Computed values

SrLaGa2 [P21/m], (010) surface, 6.5 Å film | PBEsol | density of states within about 0.2 eV of the Fermi level 0.965 states/eV per atom
tetragonal VW<sub>4</sub>Si<sub>3</sub> [I4/mcm], (100) surface plane, 9.6 Å thick | HSE06 | density of states within about 0.2 eV of the Fermi level 0.506 states/eV per atom
tetragonal RuZn<sub>3</sub> [I4/mmm], (100) surface plane, 5.6 Å thick | r2SCAN | density of states within about 0.2 eV of the Fermi level 0.778 states/eV per atom
orthorhombic Mg<sub>3</sub>In<sub>2</sub>Ga [Cmmm], (010) surface plane, 20.4 Å thick | HSE06 | density of states within about 0.2 eV of the Fermi level 0.356 states/eV per atom
rhombohedral Ru<sub>2</sub>PtNi [R3m], (11-20) surface plane, 5.3 Å thick | PBEsol | density of states within about 0.2 eV of the Fermi level 1.488 states/eV per atom
orthorhombic Fe<sub>3</sub>N<sub>2</sub> [Pnma], (100) surface plane, 5.7 Å thick | PBEsol (remark: doubtful) | density of states within about 0.2 eV of the Fermi level 0.727 states/eV per atom | spin polarisation near the Fermi level -8.83 % | largest spin moment on one atom 1.528 μB
rhombohedral Sc<sub>4</sub>Au<sub>3</sub>Ge [R-3m], (10-10) surface plane, 4.1 Å thick | r2SCAN | density of states within about 0.2 eV of the Fermi level 0.870 states/eV per atom
orthorhombic Cr<sub>4</sub>Ni [Fmmm], (001) surface plane, 9.9 Å thick | LDA | density of states within about 0.2 eV of the Fermi level 1.188 states/eV per atom
HfNb11 [Cmmm], (010) surface, 20.9 Å film | AM05 | density of states within about 0.2 eV of the Fermi level 1.469 states/eV per atom
cubic AgAl [Fd-3m], (001) surface plane, 10.0 Å thick | MS-PBEl (remark: doubtful) | density of states within about 0.2 eV of the Fermi level 0.384 states/eV per atom
orthorhombic BiCoO<sub>3</sub> [Pnma], (100) surface plane, 10.9 Å thick | LDA | density of states within about 0.2 eV of the Fermi level 0.499 states/eV per atom
tetragonal CaGa<sub>4</sub> [I4/mmm], (100) surface plane, 13.0 Å thick | r2SCAN+D3(BJ)-ATM | density of states within about 0.2 eV of the Fermi level 0.273 states/eV per atom